gas-phase reaction SeH(SiMe3) → SeH + SiMe3 by PBE0-D3(BJ) -> Se-L bond length in the reactant (L = leaving ligand, bound through Si) 2.299 Å, Wiberg-Mayer bond order to the leaving group (total) 0.93, inverse compliance constant of the breaking bond 186 N/m, Bader fragment charge of the leaving ligand before dissociation 0.66 e, electronic dissociation energy to frozen fragments 356 kJ/mol